DFT results

Rb3KAg2Sb2 (rubidium potassium silver antimonide) [Pm] was studied in DFT (r2SCAN), where its cell length a equals 6.744 Å, its cell length b equals 6.460 Å and its cell length c equals 7.042 Å.
CsRb4Br5 [I4/mmm] was studied in DFT (PBEsol) (remark: doubtful), where its directionally averaged hole effective mass (harmonic mean) equals 1.500 m0.
A sheet of InAlTe3 (indium aluminum telluride) [R3m] (1-layer slab) was studied in vdW-DF3-opt1 (remark: doubtful), where its WF equals 5.36 eV.
Within hybrid DFT (HSE06), scandium(III) sulfide(010) surface [Fddd] (d_slab = 5.1 Å) is found to have a calculated band gap of 2.74 eV. Experiment gives bulk Sc2S3 (Fddd) a band gap of 2.8 eV.